First-principles data

| compound | space group | case | functional | remark | result |
|---|---|---|---|---|---|
| dissociation of adsorbed CH3CHCH2N(CH3)CH3 into CH3N(CH3)CH2CHCH2* and H* on Al-terminated Ni2Al3(10-11) | - | - | RPBE//rev-vdW-DF2 | not checked against measurements | reaction energy with each species adsorbed separately -0.07 eV |
| monoclinic HfO2 | - | Ti–Zr defect pair (Ti_Hf–Zr_Hf), charge +1, spin 1/2, about C1 symmetry, nucleus: O with 3 Hf at 2.03 to 2.19 Å, 2.76 Å from the atom with the most spin | r²SCAN on HSE06 geometries | - | spin density integrated over the atom's Voronoi cell 0.054 electrons |
| interstitial H in amorphous In-Hf-Zn oxide (In:Hf:Zn = 3:1:2) | - | charge -1, with H bonded to Zn at 1.68 Å, Zn at 1.80 Å, In at 2.17 Å, and 2.51 Å from the nearest O | DFT (r2SCAN) | a learned potential made the glass; this method's wavenumbers just missed their lab check | highest harmonic wavenumber of H 1430 1/cm; Bader charge of H -0.47 e |
| wurtzite GaN | P63mc | B on Ga's site next to In on Ga's site, charge +1, C1 symmetry, local vibrational mode: the highest of 9 | DFT (r2SCAN) | - | isotopic shift Δν in the harmonic approximation (¹⁰B relative to ¹¹B at the B atom of the defect) 32.0 1/cm; ν_harm(¹⁵N) − ν_harm(¹⁴N) for substitution of one N at a distance of 1.51 Å from the defect B -6.0 1/cm |